Computed values

According to PBEsol on rescaled r2SCAN geometries, the Mn-O pair (Mn on Mo's site and interstitial O) in Mo (Im-3m) (108-site supercell) (remark: not checked against measurements; the functionals find different magnetic states) has a binding energy (of the most stable configuration found, positive if they attract) of 0.946 eV. At the G0W0@ωB97X-D3(BJ)//ωB97X-D3(BJ) level, gaseous MgCl(NHtBu) (name: (tert-butylamido)chloromagnesium) (remark: not checked against measurements) shows a binding energy of occupied level 8 (counted from the highest, with levels of like energy grouped) of 14.0 eV, a binding energy of occupied level 9 (counted from the highest, with levels of like energy grouped) of 14.5 eV, a binding energy of occupied level 10 (counted from the highest, with levels of like energy grouped) of 15.4 eV, a binding energy of occupied level 11 (counted from the highest, with levels of like energy grouped) of 15.8 eV, a binding energy of occupied level 12 (counted from the highest, with levels of like energy grouped) of 16.3 eV and a binding energy of occupied level 13 (counted from the highest, with levels of like energy grouped) of 18.4 eV. According to r2SCAN+rVV10, the band of the antisymmetric N-H stretch of NH2 bonded to Si (one mode per cell) at the reacting site after the step N-H* + Hf(NEtMe)4 → N-Hf(NEtMe)3* + HNEtMe on β-Si3N4(0001) with surface densities of 6.0 nm⁻² for NH2 and 6.0 nm⁻² for NH (1.5 nm² cell) (remark: the product may have lower forms) has a mean length of the stretching bonds of 1.013 Å and a Cartesian force constant between the bond's two atoms (along the bond) of 41.2 eV/Å². According to PBEsol, grain boundary diffusion of F along the Σ5 (310)[001] symmetric tilt grain boundary in fcc Cu (remark: the same calculation in r2SCAN missed its lab check) has a segregation energy from its most stable site in bulk Cu (negative if bound) of -1.01 eV. At the r2SCAN level, an O atom (bonded to 1 In and 3 Zn; 3.77 Å from the defect) at two interstitial H from a split H2 (charge 0; as one H on metal and a hydroxyl; the metals nearest to either H are Zn at 1.6 Å, Zn at 1.7 Å, Zn at 2.5 Å, Zn at 2.5 Å and In at 2.7 Å) in non-crystalline In-Zn oxide of metal composition In:Zn = 1:3 (remark: such values missed their lab check; a learned potential made the glass; includes a lasting rearrangement of the glass) shows a quadrupole coupling C_Q of ¹⁷O of 5.40 MHz and a field-gradient asymmetry η of 0.74. At the HSE06 on r2SCAN geometries level, an O atom (bonded to 4 In; 3.90 Å from the defect) at an O vacancy holding two H (charge +2; as one H on metal and a hydroxyl; the missing O was bonded to 3 In and 1 Zn; nearest metals Zn at 1.8 Å, In at 2.2 Å, In at 2.3 Å, In at 2.8 Å and In at 3.0 Å) in non-crystalline In-Zn oxide of metal composition In:Zn = 1:1 (remark: such values missed their lab check; a learned potential made the glass; the sign means little, as η is near 1) shows a quadrupole coupling C_Q of ¹⁷O of 1.80 MHz. At the RPBE//r2SCAN+rVV10 level, the reaction Al* + F* + SiBr4(g) → AlBr* + SiFBr3(g) at a top Al atom (originally bonded to 3 F and 3 O) on fluorinated α-phase Al2O3(0001) with 10.2 F per square nanometre (in a rebuilt form of the surface, 1.37 nm² cell) (remark: not checked against measurements; the surface has many rebuilt forms, and lower ones may exist) shows a reaction energy of the ligand's uptake of -0.41 eV. According to HSE06 on r2SCAN geometries, an O atom (neighbours Ga at 1.91 Å (which has 4 O), Zn at 1.98 Å (4 O), Zn at 2.12 Å (4 O), Zn at 2.13 Å (5 O); 2.46 Å from the defect) at an O vacancy (charge +2; the missing O was bonded to 1 In, 1 Ga and 2 Zn; nearest metals Zn at 1.5 Å, Ga at 2.3 Å, In at 2.4 Å, Ga at 3.2 Å and Zn at 3.3 Å) in reduced-density amorphous InGaZnO4 (ρ = 5.53 g cm⁻³) (remark: such values missed their lab check; a learned potential made the glass) has a quadrupole coupling C_Q of ¹⁷O of -2.36 MHz and a field-gradient asymmetry η of 0.56. According to PBE0-D3(BJ)//ωB97X-D3(BJ), the WH4F2···SiH3F product complex formed by gas-phase ligand exchange between WH3F3 and SiH4 (singlet) (remark: not checked against measurements) has an enthalpy at 298 K relative to the separated reactants of 1.9 kJ/mol. At the ωB97M-V/SMD//B3LYP-D4 level, the aqueous cleavage of the Sn-O bond of Sn(OH)3-OSn(OH)3 (a cluster model of SnO2) by HF (6 further explicit waters, etchant at 1 mol/L, a path on which the metal first binds the new group) (remark: this method missed its lab check; the change with temperature is unreliable; the vibrations don't confirm a saddle; the metal has fewer neighbors than in many solids, so may react far more easily than its film; the metal may hold too few waters; ωB97M-V's barriers on metals are below measured ones; forms with a further bridge, which can be much lower, were left out) shows a Gibbs energy barrier at 80 °C (largest rise from the reactants or any minimum reached first) of 57.1 kJ/mol and a log10 of the Eyring rate per bond in s⁻¹ (80 °C, 1 mol/L of etchant) of 4.4. At the r2SCAN level, diffusion of the interstitial C along the coincidence interface of C54 TiSi2(001) with bcc Ta(110) (matched at 6:15 surface cells, rotated by 10.7°, Ta strained by 1.6% and 0.2%, with a the shortest axis and c the longest) (remark: this method missed its lab check; an idealized interface; the defect probably lies lower away from the interface) shows a segregation energy from the same defect in bulk TiSi2 (negative if bound) of -3.21 eV. According to LC-ωPBE-D3(BJ)/SMD//B3LYP-D4, the H3O⁺-assisted cleavage of the Si–N bond of Si(OH)3-N(SiH3)2 (a Si3N4 model cluster) by H3PO4 in water (3 further explicit waters, etchant at 1 mol/L, its parts already together, associative path) (remark: this method missed its lab check; ωB97M-V's Si-N barriers are far below those from measured etch rates) has a Gibbs energy barrier at 25 °C (largest rise from the reactants or any minimum reached first) of 61.6 kJ/mol and a log10 of the Eyring rate per bond in s⁻¹ (25 °C, 1 mol/L of preassociated etchant) of 2.0. According to DD-PBE0 on HSE06 geometries, Co(Ti) in anatase titania (I41/amd, no. 141) (charge 0, spin 1/2, about C2v symmetry, nucleus: Co with 6 O at 1.77 to 1.92 Å, part of the defect and with the most spin) (remark: a lower, rearranged state exists) has a net spin on the atom (in its Voronoi cell) of 0.848 electrons. According to RPBE//r2SCAN+rVV10, the etch step (*Si)SiH3 → *SiH + SiH2(g) (SiH2 leaving; once the site has reacted with 2 H2) on (2×1)-reconstructed Si0.5Ge0.5(100) surface with each dimer atom terminated by one hydrogen atom (at the Si that starts bonded to H at 1.48, H at 1.48, H at 1.49 and Si at 2.35 Å, whose 1.48 Å bond breaks, whose 2.35 Å bond breaks, 1.22 nm² cell) (remark: r2SCAN+rVV10 missed its lab check on desorption; may include the relief of strain in an etched pit; one random arrangement of the alloy) has a reaction energy (to the separated products) of 1.97 eV. At the LAK on r2SCAN geometries level, an O atom (bonded to 3 In and 1 Ga; 3.79 Å from the defect) at interstitial H (charge +1; as a hydroxyl; nearest metals In at 2.5 Å, In at 2.6 Å, In at 2.7 Å, Ga at 2.8 Å and Ga at 2.8 Å) in amorphous In-Ga oxide (In:Ga = 1:1) (remark: such values missed their lab check; a learned potential made the glass; includes a lasting rearrangement of the glass; the sign means little, as η is near 1) shows a quadrupole coupling C_Q of ¹⁷O of -2.01 MHz. At the r2SCAN level, Pd on O's site in IrO2 (P42/mnm) (remark: not checked against measurements) shows a solution energy (against bulk Pd and O2) of 6.28 eV. According to r2SCAN molecular dynamics, one impact of a neutral 50 eV Ar atom on a-SiO2 surface at a free OH coverage of 1.4 per nm² (incident along the normal, aimed at a point 0.1 Å from the highest Si atom, on a line that passes 1.28 Å from O at the top and 1.96 Å from H 0.1 Å above the top, slab at 0 K, depths below the host's highest atom, negative above it) (remark: one trajectory, not a mean; a learned potential made the glass) has a kinetic energy of the projectile (at 0.8 fs) of 50.01 eV, a kinetic energy of the projectile (at 5 fs) of 49.85 eV, a kinetic energy of the projectile (at 9.2 fs) of 48.51 eV, a kinetic energy of the projectile (at 13.6 fs) of 42.39 eV, a kinetic energy of the projectile (at 18.4 fs) of 26.17 eV and a kinetic energy of the projectile (at 20.9 fs) of 12.27 eV. According to r2SCAN+rVV10, a single Bi adatom at a close-packed step of V(110) (remark: the adatom is metastable, as it's lower once it enters or rearranges the surface) has an energy at the step's foot relative to the terrace of -0.471 eV. At the RPBE at r2SCAN's lattice level, B(Si)-Co(i) in diamond cubic silicon (charge 0, C3v symmetry) shows a mean distance from B to 4 Si neighbours (for the defect's B, 64-site cell, one k-point) of 2.143 Å. At the ωB97M-V/C-PCM//B3LYP-D4 level, Si-C bond cleavage of the SiF3-CF3 cluster by the HF2⁻ anion in aqueous solution (pristine or plasma-exposed low-k film model) (3 further explicit waters, etchant at 1 mol/L, associative path) (remark: this method missed its lab check) shows a Gibbs energy of the first intermediate relative to the separated reactants (adduct, 25 °C) of -69.3 kJ/mol, a Gibbs energy of the second transition state relative to the separated reactants (Si-F forms and 2 H transfers, 25 °C) of -62.5 kJ/mol, a Gibbs energy of the second intermediate relative to the separated reactants (adduct, 25 °C) of -86.7 kJ/mol, a Gibbs energy of the third transition state relative to the separated reactants (Si-C breaks and 2 H transfers, 25 °C) of 20.5 kJ/mol and a Gibbs energy of the product complex relative to the separated reactants (25 °C) of -200.3 kJ/mol. According to ωB97M-V/C-PCM//B3LYP-D4, the aqueous cleavage of the Si-O bond of Si(NH2)2(OH)-OSiH3 (a cluster model of silicon oxynitride) by water (helped by NH3) (3 further explicit waters, etchant at 1 mol/L, associative path) (remark: this method missed its lab check; the change with temperature is unreliable; probably overstates the barrier, as another protonated group would leave first) has a log10 of the Eyring rate per bond in s⁻¹ (80 °C, 1 mol/L of etchant) of 0.3. At the RPBE on r2SCAN geometries level, Hf diffusing by the vacancy mechanism in cobalt disilicide (Fm-3m, no. 225) (starting from Hf on Co's site and a vacancy of Co, whose lowest pair has Hf moved to Si's site) (remark: the same calculation in r2SCAN missed its lab check; a structure wasn't relaxed in its final electronic state; an upper bound) shows an activation energy of diffusion at a fixed vacancy concentration of 1.53 eV. At the r2SCAN+rVV10 level, the reaction Si-O + H2S → Si-SH + H-O of one molecule with one Si-O bond in vitreous La2Si2O7 (at one 1.65 Å bond picked for a low transition state, with the attacked Si bonded to 4 O, and the leaving O to 1 Si and 2 La at angles of 96° and 108° to the bond) (remark: this method missed its lab check on reaction energies; a learned potential made the glass; other bonds change too; the search is unsure in glasses with a metal; the molecule falls apart with no barrier; the attacked bond doesn't fully break) shows a free energy of reaction (each gas at 1 bar, 25 °C) of 1.47 eV, a free energy of reaction (each gas at 1 bar, 400 °C) of 2.13 eV and a free energy of reaction (each gas at 1 bar, 900 °C) of 2.96 eV. According to HSE06, Na(Al) in wurtzite aluminum nitride (charge -1, spin 1/2, about Cs symmetry, nucleus: Al with 4 N at 1.87 to 1.88 Å, 1.88 Å from the atom with the most spin, mean of 2 alike) (remark: the isotropic part lacks core polarization) has a principal ²⁷Al hyperfine value (smallest in size) of -26.7 MHz, a principal ²⁷Al hyperfine value (middle in size) of -29.2 MHz and a principal ²⁷Al hyperfine value (largest in size) of -30.2 MHz. According to binary-encounter-Bethe (BEB) theory on G0W0 levels//ωB97X-D3(BJ), gaseous SnOF (name: fluorooxotin) (remark: not checked against measurements) has an electron energy at the peak of the ionization cross section of 85 eV. According to r2SCAN, Mo(i) diffusion in zircon (ZrSiO4) (path: the lowest for long-range travel along one line, charge +2) (remark: not checked against measurements) has a migration barrier of 1.08 eV and a migration volume (positive if pressure raises the barrier) of 2.9 Å³. According to r2SCAN+rVV10 with HSE06 band edges, W(Ga) in ordered Ga0.5Al0.5Sb (P-4m2, no. 115) (an ordered alloy) (remark: such peaks were too low in GaN) has an emission peak if radiative (hole capture at charge 0) of 0.62 eV. At the DD-r2SCAN level, Ca on Ga's site next to Ca on Ga's site in wurtzite GaN (P63mc) (in its lowest form at each charge) (remark: not checked against measurements) shows a relaxation volume (charge -1, Fermi level at the valence band top) of 22.2 Å³, a relaxation volume (charge -1, Fermi level at the conduction band bottom) of 16.1 Å³, a slope of the formation energy with tensile biaxial strain in the (001) plane (charge -1, Fermi level at the valence band top) of -525 meV/%, a slope of the formation energy with tensile strain under uniaxial stress along [100] (charge -1, Fermi level at the valence band top, minimum over orientations) of -180 meV/% and a slope of the formation energy with tensile strain under uniaxial stress along [100] (charge -1, Fermi level at the valence band top, maximum over orientations) of -175 meV/%. At the r2SCAN level, an O atom (bonded to 1 Ga and 3 Zn; 2.48 Å from the defect) at an O vacancy (charge 0; the missing O was bonded to 1 Ga and 2 Zn; nearest metals Zn at 1.3 Å, Ga at 1.6 Å, Zn at 2.2 Å, Zn at 3.4 Å and Ga at 3.4 Å) in non-crystalline Ga-Zn oxide of metal composition Ga:Zn = 1:2 (remark: such values missed their lab check; a learned potential made the glass) shows a quadrupole coupling C_Q of ¹⁷O of 2.63 MHz and a field-gradient asymmetry η of 0.52. At the r2SCAN level, amorphous oxide of indium and silicon, metal atomic ratio 5:1 (remark: a learned potential made the glass; this method missed its lab check) shows a density of 6.14 g/cm³. At the PBEsol on r2SCAN geometries level, the recoil ejection of F from the surface of aluminum (100) (clean starting surface, added fluorine coverage 9.4 nm⁻²) (kick along the outward normal to the F atom, which has 1 F-Al bond to the surface and is outermost, 1.27 nm² cell at 0 K) (remark: the same calculation in r2SCAN missed its lab check on differences between elements' cohesive energies) shows a frozen-atom removal energy (to take neutral F far away with every atom frozen) of 7.35 eV. According to HSE06, amorphous indium gallium zinc oxide (In:Ga:Zn = 5:1:6 in atomic ratio) with interstitial fluorine (at a site where it rests at charge -1 as a fluoride ion, with F bonded to Zn at 2.02 Å, In at 2.05 Å, Fermi level at the conduction band minimum, against ½F2) (remark: a learned potential made the glass; not checked against measurements; one site in one model) has a formation energy (charge -1) of -2.94 eV.